* gaseous IrS, name: iridium monosulfide: ωB97M-V//ωB97X-D3(BJ) Ir 6s weight in the hole orbital created by vertical ionization 49 %, Ir 5d weight in the hole orbital created by vertical ionization 41 %, S 3p weight in the hole orbital created by vertical ionization 10 %, √⟨r²⟩ of the orbital emptied upon vertical ionization 1.5 angstrom
* diamond cubic Si (Fd-3m), vacancy of Si, net spin 1 μB at charge +1 and 0 μB at charge 0: DFT-r2SCAN (remark: the spin is unsure; a lower electronic state was found; the carrier changes its orbital on the way; other motions may carry the capture; may be wrong, to judge by measurements; from an extrapolated curve; such barriers missed their lab check, and real ones can be far lower) ΔEb for e⁻ capture (Marcus), initial charge state +1 0.16 eV
* α-quartz silica (No. 154), O_i-Zr_Si, net charge 0 e: DFT-r2SCAN (remark: such values missed their lab check) Si 2p initial-state CLS (binding-energy scale, perfect-crystal reference) of one atom at a distance of 2.9 Å from the defect centre -0.33 eV, initial-state ΔBE(O 1s) w.r.t. perfect crystal (one atom at r = 3.0 Å from defect center, 3rd highest value of 3 site types at this r) -0.18 eV, initial-state ΔEB(O 1s) w.r.t. perfect crystal (one atom at r = 3.0 Å from defect center, 2nd highest value of 3 site types at this r) -0.10 eV, oxygen 1s initial-state core-level shift (CLS) in binding energy with respect to the pristine crystal, for the one atom with the highest value among 3 inequivalent types 3.0 Å from the center of the defect 0.40 eV, O 1s initial-state CLS (binding-energy scale, perfect-crystal reference) of one atom at a distance of 3.5 Å from the defect centre 0.19 eV, Si 2p initial-state CLS (binding-energy scale, perfect-crystal reference) of one atom at a distance of 3.6 Å from the defect centre 0.02 eV
* Mo(100) + 7.6 N/nm² (adsorbed on the bare surface), reaction NH3(g) → N(surface) + 3/2 H2(g), A = 0.79 nm² per surface cell: r2SCAN+rVV10 (remark: this method missed its lab check; r2SCAN+rVV10's magnetism here may be an artefact) average reaction energy from zero to this coverage -1.22 eV
* the gas-phase reaction Ti(CH3CH(CH3)O)4 → TiH(CH3CH(CH3)O)3 + CH3C(CH3)O: transition-state theory on ωB97M-V//PBE0-D3(BJ) with Lindemann falloff (remark: this method missed its lab check on main-group rates; the saddle lies below the separated products) log10 of the rate coefficient in s⁻¹ at 300 °C with N2 as bath gas at 100 Pa -3.5
* zinc-blende Si0.5Ge0.5, Si_i defect, an ordered alloy, charge 0, atom: Si with 4 Si at 2.35 to 2.49 Å and 1 Ge at 2.56 Å, part of the defect: HSE06 ΔSCF on r2SCAN geometries (remark: such values missed their lab check; one k-point can split like atoms by about 0.3 eV; the frozen core may make Si's shifts 10 to 20% too large) Si 2p core-level shift (CLS) referenced to the ideal bulk crystal 0.14 eV
* substitutional Al on the Ru site in the Ru(0001)/amorphous SiO2/Ru(0001) stack with 1.1 extra O atoms per nm², electrode surface layer at interface 1, local coordination 1×O + 9×Ru, areal concentration 10.5×10¹³ cm⁻²: DFT-r2SCAN (remark: one site in one model; only its sign was checked against measurements) Δφbn (positive if EWF rises) -0.07 eV
* wurtzite ZnO (P63mc), Ru on Zn's site, in its lowest form at each charge: DD-r2SCAN (remark: not checked against measurements) relaxation volume in charge state +2 with the Fermi level at the valence band maximum 9.6 Å³, relaxation volume ΔV_rel of the +2 charge state, Fermi energy at the conduction band edge 14.5 Å³, biaxial strain coefficient of the formation energy ((001) plane, tensile strain positive) in charge state +2, Fermi energy at the valence-band maximum -173 meV/%, dE_f/dε (uniaxial stress ∥ [100], tensile ε > 0, q = +2, EF = E_VBM) -47 meV/%
* Be–Si pair (neutral atoms, isolated), lowest state found, E(AB) − E(A) − E(B): scalar-relativistic PBE0 (remark: not checked against measurements) interatomic potential at 2 Å -1.585 eV
* reaction Ni(CH2CHCH2)(Cp)* → Ni(CH2CHCH2)* + (Cp)* on Ni-terminated δ-Ni2Si(100) (axes b < a < c): harmonic transition-state theory on rev-vdW-DF2 (remark: this method missed its lab check on barriers; the saddle has no imaginary mode on a rigid slab) log10 of the forward rate constant in s⁻¹ at 200 °C 10.9, log10 of the forward rate constant in s⁻¹ at 300 °C 11.3, log10 of the forward rate constant in s⁻¹ at 400 °C 11.7, log10(k_rev/s⁻¹) at 300 °C, per site at unit coverages 9.4, base-10 logarithm of the reactive sticking coefficient at 300 °C 0.0
* decomposition of adsorbed Ru(CH2CHCHCH2)(CO)2 to adsorbed Ru(CO)2 and adsorbed CH2CHCHCH2 on the Ru(0001) surface: r2SCAN+rVV10//rev-vdW-DF2 (remark: this method puts whole depositions too far uphill) ΔrE for separately adsorbed species -0.52 eV
* 4H-silicon carbide (No. 186), V_Si-O_C, hk configuration, C(h) and Si(k) sites, total magnetic moment 2 μ_B for q = 0 and 1 μ_B for q = -1: HISS (remark: such barriers missed their lab check, and real ones can be far lower) ΔEb for e⁻ capture (Marcus), initial charge state 0 0.58 eV, activation barrier for capture of a hole at charge -1, Marcus model 2.17 eV
* first intermediate in the aqueous cleavage of the Si-Si bond of Si(OSiH3)3-SiH3 (a cluster model of silicon under its native oxide) by HF2⁻, 3 further explicit waters, etchant at 1 mol/L, associative path; at this point: adduct: B3LYP-D4/C-PCM Si–Si_LG distance (LG: leaving group) 2.348 angstrom, new Si–F bond length 1.802 angstrom, entering group–reaction centre–leaving group bond angle 85 degrees
* reaction 8 Al(CH3CH(CH2)CH3)3(g) + TaI5(g) → Al3Ta(s) + 5 Al(CH3CH(CH2)CH3)2I(g) + 14 CH3C(CH2)CH3(g) + 7 H2(g): CCSD(T) with measured sublimation enthalpies and rev-vdW-DF2's formation energy of the solid ΔH_298K for the reaction 4.89 eV
* clean Cu(111), tricarbonyl(trimethylenemethane)ruthenium adsorbed on a full inhibitor layer of hexafluoroacetylacetone (enol) (bound by Hhfac → C5HO2F6* + ½ H2; 2.7 per nm²), less one molecule per cell,, slab cell with a surface area of 1.48 nm²: optB88-vdW//r2SCAN+rVV10 (remark: not checked against measurements; the inhibitors move aside, over an unknown barrier) molecular E_ads, negative for exothermic adsorption -0.71 eV
* one Nb atom on free-standing pristine monolayer InSe: rev-vdW-DF2 on r2SCAN+rVV10 geometries (remark: not checked against measurements; a trap on the path costs more to leave; the highest hop lies on one face, not in the crossing) trans-sheet penetration energy barrier measured from the as-landed position 0.07 eV
* anatase TiO2 with 3 Sn for Ti in 8 formula units, one quasi-random cell, stress-free, space group P2, the ideal anatase cell's axes a ≤ b: r2SCAN+rVV10 (remark: not checked against measurements; includes local shifts around the defects) average polar displacement of Ti along a 0.002 angstrom, average polar shift of Ti in the b direction 0.002 angstrom, average polar displacement of Ti along c 0.000 angstrom, ionic polarization calculated from formal charges 0.2 μC cm⁻²
* interstitial H near the interface of GeO2 on Ge(001), 1.7 Å into the amorphous GeO2 from interface 1, bonded to 1 O at charge +1, bonded to 1 H at charge -1: HISS (remark: one site in one model; shallow levels aren't counted; its rebonding leaves an atom further out short of a bond; the defect moves or rebonds away from this site; its depth differs with its charge) stable charge state at the Ge VBM 1 e, thermodynamically stable charge state for EF at the Ge CBM -1 e
* amorphous Al2O3 on monolayer MoS2, O atom (bonded to 3 Al at 1.76 to 1.84 Å; 1.9 Å into the amorphous Al2O3 from the interface) in a stack: HSE06 on HSE06+D3(BJ) geometries (remark: one small model of the interface) ground-state intrinsic atomic orbital (IAO) charge on the oxygen atom -0.91 e
* TiSi2 (Fddd), interstitial C, most stable site, C next to 4 Si: DFT-r2SCAN shortest C-Si interatomic distance 1.92 angstrom, distance from C to the nearest ideal Si lattice site 1.63 angstrom
* a 2-atom Rh cluster on monolayer 1T-PtSe2, unreacted with the surface: HSE06+D3(BJ)//r2SCAN+rVV10 (remark: the same calculation in r2SCAN+rVV10 missed its lab check; rests on an intact structure that is metastable against reacting with the surface) energy of the heaped or upright form less the flat-lying form 1.36 eV
* gas-phase ligand exchange Ti(N(CH3)2)4 + AlH3 → TiH(N(CH3)2)3 + AlH2(N(CH3)2): collision-limit rate theory on PW6B95-D3(BJ)//ωB97X-D3(BJ) (remark: not checked against measurements; no saddle was found, and the real rate may be far lower; the pair may be trapped as a complex) upper limit to log₁₀ k at 100 °C (high-pressure limit, k in cm³ molecule⁻¹ s⁻¹) -9.4, upper limit to log₁₀ k at 200 °C (high-pressure limit, k in cm³ molecule⁻¹ s⁻¹) -9.3, upper limit to log₁₀ k at 300 °C (high-pressure limit, k in cm³ molecule⁻¹ s⁻¹) -9.3, upper limit to log₁₀ k at 400 °C (high-pressure limit, k in cm³ molecule⁻¹ s⁻¹) -9.3
* gaseous SiH(NsBu2), name: (di-sec-butylamido)hydridosilicon: binary-encounter-Bethe (BEB) theory on Hartree-Fock orbitals with an ωB97M-V threshold (remark: not checked against measurements) Maxwell-averaged electron ionisation rate coefficient ⟨σv⟩ at Te = 2 eV 8.9e-16 m³/s, Maxwell-averaged electron ionisation rate coefficient ⟨σv⟩ at Te = 3 eV 6e-15 m³/s, Maxwell-averaged electron ionisation rate coefficient ⟨σv⟩ at Te = 5 eV 3.6e-14 m³/s, Maxwell-averaged electron ionisation rate coefficient ⟨σv⟩ at Te = 10 eV 1.8e-13 m³/s
* gas-phase dissociation Mo(EtCp)2H2⁺ → Mo(EtCp)2H + H⁺: ωB97M-V//ωB97X-D3(BJ) (remark: not checked against measurements) ΔE_diss(0 K) 10.26 eV